First-principles data

a free-standing (001) film of 6 cation layers cut from antipolar orthorhombic (Pbca) Hf0.5Zr0.5O2, indexed on a 10.0 × 5.2 × 5.1 Å cell, Hf and Zr in alternate planes, bare, doped with 1 Ge for Hf per 53 Å² cell, dopants in the outermost cation layer by PBEsol on r²SCAN+rVV10 geometries (remark: the same calculation in r2SCAN+rVV10 missed its lab check) => E_seg(Ge) vs. slab center, negative means segregation is favored -1.227 eV per Ge